C2 Hf4 Se1 Sn1 (space group P$\bar{6}$m2) was studied in HSE12s, where its N(E) within ~0.4 eV of E$_F$ equals 0.255 states/eV per atom.
An indium-on-silicon substitution in Hf1 Ni2 Si2 (space group I4/mmm) (1 of 10 replaced) was studied in BEEF-vdW, where its N(E) within ~0.4 eV of E$_F$ equals 0.586 states/eV per atom.
Within AM05, Co substituting for Cu in Hf2CuGa (space group Fm-3m) (25% Co) (remark: doubtful: the cells may differ in a second way, such as a distortion that only some of them made, so their differences needn't come from the stated change) is found to have a N(E) within ~0.4 eV of E$_F$ of 0.641 states/eV per atom.
Within MS-B86bl, Al1 C2 V3 (space group P6$_3$/mmc) is found to have a N(E) within ~0.4 eV of E$_F$ of 0.479 states/eV per atom.
Within DFT-HSE06, Hf1 O8 Ti2 W1 (space group C222) is found to have a N(E) within ~0.4 eV of E$_F$ of 0.109 states/eV per atom, a spin polarisation in the vicinity of the Fermi level of 99.26 % and a largest local spin magnetic moment μ$_{spin}$ of 0.580 μ_B.
A neutral Mg-on-In antisite (8-fold site) in Mg2RhIn3 (space group Pmma) (24-atom cell) was studied in SCAN, where its N(E) within ~0.4 eV of E$_F$ equals 0.358 states/eV per atom.
Within WC, MnCo2Sn (space group Fm-3m) is found to have a N(E) within ~0.4 eV of E$_F$ of 0.467 states/eV per atom, a spin polarisation in the vicinity of the Fermi level of 48.36 % and a largest local spin magnetic moment μ$_{spin}$ of 3.175 μ_B. As measured, MnCo2Sn (Fm-3m) has an ordered moment of 3.6 μB (L2_1, for Mn).
A neutral H interstitial in VFe2Ni (space group P4/mmm) (32-atom cell) was studied in DFT-PBEsol (remark: doubtful), where its N(E) within ~0.4 eV of E$_F$ equals 0.841 states/eV per atom, its spin polarisation in the vicinity of the Fermi level equals -32.24 %, its total spin magnetic moment of the cell equals 19.27 μ_B and its largest local spin magnetic moment μ$_{spin}$ equals 1.645 μ_B.